According to ωB97M-V//r²SCAN+rVV10, Cl2 on the Si(100)-(2×1):H surface, one H on every dimer atom (coverage 0.85 per nm², reacted: split into 2 × Cl (on Si), 1 Cl-Cl bond opened) (remark: not checked against measurements; other products may be lower) has a reactive adsorption energy from the gas (negative if exothermic) of -3.75 eV.